DFT results

1. rhombohedral TiHfCO in R3m: SevenNet-l3i5 (machine-learned potential) energy of formation -1.76 eV per atom
2. rhombohedral Zr3Si3N8 in R3, uniaxial [0001] strain of -1%: PBE0@PBE theoretical smallest direct gap 4.475 eV